Calculated properties

SrMg12 (space group I4/mmm, tetragonal) was studied in r2SCAN meta-GGA, where its ε1 at 633 nm equals -26 and its ε2 at 633 nm equals 14.
Within r2SCAN meta-GGA, CoRuAl2 (space group P4/mmm) is found to have a CIELAB lightness L* of 74, an a* value of 1, a color parameter b* of 7 and a chroma in the CIE L*a*b* colour space of 7.
Within r2SCAN meta-GGA, BaCaSbF7 (space group P2_1/c, monoclinic) is found to have an average atomic basin volume of barium from Bader analysis of 25.4 Å^3, an average atomic basin volume of calcium from Bader analysis of 11.5 Å^3, an average atomic basin volume of antimony from Bader analysis of 18.4 Å^3 and an average atomic basin volume of fluorine from Bader analysis of 15.1 Å^3.
Within HSE06 hybrid DFT, TiTa2S6 (space group C2/m, monoclinic) is found to have a theoretical band gap including spin-orbit coupling of 0.00 eV.
Within r2SCAN shifted to the HSE06 gap, Ba2TmAg5S6 (space group C2/m, monoclinic) (remark: 4f levels left out) is found to have a theoretical onset–gap separation (E_onset − E_gap) of 0.25 eV, a photon energy at which the direct absorption coefficient reaches 10 μm⁻¹ of 3.24 eV, a 589 nm absorption coefficient due to k-conserving transitions of 0.00 per μm and an ideal PCE at 0.5 μm absorber thickness (direct transitions only) of 10.3 %.
Within r2SCAN meta-GGA, Sc4SiTe3 (space group P2/c, monoclinic) is found to have a mean Bader charge on scandium atoms of 1.56 e, a mean Bader charge on silicon atoms of -2.14 e and a mean Bader charge on tellurium atoms of -1.37 e.
Within r2SCAN meta-GGA, Mn4Pd5Au (space group C2/m, monoclinic) is found to have a ΔEf of -0.5 eV per atom.
Cs2K3NiAs2 (space group P63/mmc) was studied in r2SCAN+rVV10, where its mean Bader charge on cesium atoms equals 0.62 e, its mean Bader charge on potassium atoms equals 0.72 e, its mean Bader charge on nickel atoms equals -0.36 e and its mean Bader charge on arsenic atoms equals -1.51 e.